DFT results

cobalt scandium oxide (CoSc3O6) [R-3]; r²SCAN; net magnetization 0.00 Bohr magnetons per atom
Na2BaPdV2O8 [P-1]; r2SCAN+rVV10; crystallographic density D_x 4.41 g/cm^3; formation energy ΔE_cp relative to the most competing phases 26 meV per atom; cohesion energy 5.37 eV atom⁻¹
TlSmW2O8 [C2/c]; r2SCAN+rVV10; shear modulus of elasticity 50 GPa; Young's modulus 130 GPa
hafnium gallium carbide (Hf2GaC) [P63/mmc], element: Ga; r2SCAN, harmonic; lowest Γ-point optical phonon frequency (r2SCAN, negative if imaginary) 54 cm⁻¹; frequency of the top phonon branch at Γ at the r2SCAN level, ignoring LO-TO splitting 597 cm⁻¹; DFT (r2SCAN) frequency of the lowest-lying period-doubling lattice mode (imaginary taken as negative) 35 cm⁻¹; r2SCAN imaginary soft-mode frequency (most negative value, 0 if none) 0 cm⁻¹; maximum phonon frequency (r2SCAN) 634 cm⁻¹; mean vibrational frequency from the r²SCAN functional 251 cm⁻¹